DFT results

Compound; Space group; System; Functional; Remark; Result
beta-AlCo; -; ε = +2.25% along [110], all other strain components zero; SevenNet-l3i5 (machine-learned potential); -; "E_strain 5.530 meV atom⁻¹; σ (uniaxial, tension positive) 6.579 GPa"
zinc-blende GaSb; F-43m; +2% (001) biaxial strain, out-of-plane dimension fixed; PBE; -; "E_strain 7.442 meV atom⁻¹; average of the two in-plane principal stresses (tension taken as positive) 1.877 GPa"
TiCd; P4/nmm; +2% biaxial strain in the (001) plane; PET-MAD-S 1.6 (machine-learned potential); -; "E_strain 4.173 meV atom⁻¹; average of the two in-plane principal stresses (tension taken as positive) 1.509 GPa"
2H-SnS2; P-3m1; -0.75% uniaxial strain along [1-100]; SevenNet-l3i5+D3(BJ) (machine-learned potential); -; "E_strain 0.392 meV atom⁻¹; σ (uniaxial, tension positive) -0.747 GPa"
zinc-blende AlAs; F-43m; -0.75% biaxial strain in the (110) plane; CHGNet 0.3.0 (machine-learned potential); -; "E_strain 0.356 meV atom⁻¹; average of the two in-plane principal stresses (tension taken as positive) -0.471 GPa"
zinc-blende GaP; F-43m; +1% biaxial strain in the (001) plane; PET-OMAD-S+D3(BJ) (machine-learned potential); -; "E_strain 1.387 meV atom⁻¹; average of the two in-plane principal stresses (tension taken as positive) 1.159 GPa"
Al2BP3; P3m1; -1.6% equibiaxial strain in (0001); PET-OMat-S (machine-learned potential); -; "E_strain 5.455 meV atom⁻¹; average of the two in-plane principal stresses (tension taken as positive) -3.128 GPa"
Al3BN2P2; P-4m2; ε = +2.4% along [001], all other strain components zero; MACE-MPA-0+D3(BJ) (machine-learned potential); -; "E_strain 4.639 meV atom⁻¹; σ (uniaxial, tension positive) 4.885 GPa"
antifluorite Rb2S; Fm-3m; +0.75% uniaxial strain along [001]; PET-MAD-S 1.6 (machine-learned potential); -; "E_strain 0.166 meV atom⁻¹; σ (uniaxial, tension positive) 0.188 GPa"
face-centered cubic Au; -; +1% equibiaxial strain in (001); PBEsol; doubtful; E_strain -0.482 meV atom⁻¹
AlBN2; R3m; -1% equibiaxial strain in (11-20); PBE; -; "E_strain 3.187 meV atom⁻¹; average of the two in-plane principal stresses (tension taken as positive) -5.567 GPa"
AlB2N3; I-4m2; -0.8% equibiaxial strain in (001); MS2; -; "E_strain 2.177 meV atom⁻¹; average of the two in-plane principal stresses (tension taken as positive) -5.287 GPa"